Simulation summary

When the recoil ejection of SiO from the surface of Si₀.₅Ge₀.₅(100) (2×1), H-capped on every dimer atom, with 0.8 nm⁻² of extra O added (kick along the outward normal to the group SiO as a whole with ligands that it shared with its neighbours, which has 3 Si-Ge and 1 O-Si bonds to the surface and whose Si lies 2.83 Å below the highest atom, 1.22 nm² cell at 0 K, one trajectory after a recoil of 10.31 eV) is calculated with r2SCAN molecular dynamics, the Δz(SiO, t = 87.3 fs) is 3.51 Å, the Δz(SiO, t = 105.3 fs) is 4.02 Å, the Δz(SiO, t = 123.3 fs) is 4.51 Å, the Δz(SiO, t = 142.8 fs) is 5.02 Å and the Δz(SiO, t = 162.3 fs) is 5.53 Å.